Calculated properties

| Crystal | System | Theory | Remark | Result |
|---|---|---|---|---|
| AlCl3 on α-cristobalite SiO2(101) with 4.9 Si-CH3/nm² | molecularly adsorbed at 0.61 per nm² | r2SCAN+rVV10 | not checked against measurements; counts from the monomer, though the vapour can be largely dimers | adsorption energy (negative if bound) -0.82 eV |
| CH3OH on Al-terminated θ-CuAl2(001) | - | RPBE//rev-vdW-DF2 | the same calculation in rev-vdW-DF2 missed its lab check | adsorption energy (negative if bound) -0.33 eV; formation energy (against CH4(g), H2O(g) and H2(g)) 0.95 eV |
| WOCl4 adsorbed on bare cubic TaN(100), distorted | coverage 0.65 per nm², intact | rev-vdW-DF2 | the same calculation in r2SCAN+rVV10 missed its lab check; partly dissociated, with a bond stretched by over 18%; distant slab atoms move, so it may depend on the cell's size; the thin slab distorts; the surface is metastable, as it has a lower form | adsorption energy (negative if bound) -5.82 eV |
| WCl6 on β-Si3N4(0001) with surface coverages of 6.0 NH2/nm² and 6.0 NH/nm² | molecularly adsorbed at 0.67 per nm² | HSE06-D3//r2SCAN+rVV10 | not checked against measurements; the program warned about an electronic state; the gap nearly closes, so it's sensitive to the cell and method | adsorption energy (negative if bound) -0.62 eV |
| SiMe3(NHSiMe3) adsorbed on hydroxylated rutile SnO2(110), with 4.7 terminal OH and 4.7 bridging OH per nm² | coverage 0.78 per nm², intact | RPBE-D3//r2SCAN+rVV10 | not checked against measurements; depends on the slab's thickness | adsorption energy (negative if bound) -0.77 eV |
| Zn(Me-amd)(C2H5) adsorbed on Ir(111) | Me-amd: N,N'-dimethylacetamidinate | optB88-vdW//rev-vdW-DF2 | the same calculation in rev-vdW-DF2 missed its lab check | adsorption energy (negative if bound) -3.03 eV; formation energy (against Zn(s), CH4(g), NH3(g) and H2(g)) 3.50 eV |
| C2H4 on Rh(111) with 4.0 preadsorbed C atoms per nm² | in-plane cell area 1.01 nm² | RPBE//rev-vdW-DF2 | the same calculation in rev-vdW-DF2 missed its lab check on clean surfaces | adsorption energy (negative if bound) -0.38 eV; change in adsorption energy from the clean surface (positive if weaker) 0.13 eV |
| AlMe2Cl adsorbed on diamond(100)-(2×1), with one H on each dimer atom | molecularly adsorbed at 0.99 per nm² | ωB97M-V//r2SCAN+rVV10 | not checked against measurements; counts from the monomer, though the vapour can be largely dimers | adsorption energy (negative if bound) -0.54 eV |
| atomic O adsorbed on 4H-SiC(000-1), with one H on each top C atom | coverage 1.02 per nm² | RPBE-D3//r2SCAN+rVV10 | not checked against measurements; at best metastable, as a reacted form is lower in r2SCAN+rVV10; a bond of the surface opens | adsorption energy (negative if bound) -3.19 eV; adsorption energy (against half a free O2 molecule) -0.30 eV |
| MeOH adsorbed on hydroxylated monoclinic ZrO2(-111), with 4.5 bridging OH per nm² | coverage 0.75 per nm², intact | ωB97M-V//r2SCAN+rVV10 | not checked against measurements; a bond of the surface opens | adsorption energy (negative if bound) -1.31 eV |
| SiH(NMe2)3 adsorbed on bare α-Al2O3(0001) | coverage 0.73 per nm², intact | ωB97M-V//r2SCAN+rVV10 | not checked against measurements | adsorption energy (negative if bound) -2.56 eV |
| B2H6/Si(100)-p(2×2), clean surface with buckled dimers | molecularly adsorbed at 0.85 per nm² | rev-vdW-DF2//r2SCAN+rVV10 | the same calculation in r2SCAN+rVV10 missed its lab check; at best metastable, as a reacted form is lower in r2SCAN+rVV10 | adsorption energy (negative if bound) -0.40 eV |